formula, symmetry, case, method, remark, formation enthalpy [eV]
Hf₂PtS₃Se₃, -, "neutral S vacancy (site 1 of 3) in a sheet, 27-atom supercell, referenced to the pure elements", DFT-HSE06, -, 2.0
Ta2Nb2W7Mo, P3m1, "neutral Nb vacancy (14-fold site), 36-atom cell, from the pure elements", rMS-RPBEl, doubtful: it includes the strain energy of another functional's geometry, 4.6